We ran revTPSS on B8Nb2TiZr (Cmmm, #65) (remark: doubtful: it includes the strain energy of another functional's geometry) and found that its alloy formation enthalpy from the P6/mmm parent compounds ZrNb3B8 and ZrTi3B8 is -8.695 meV atom⁻¹.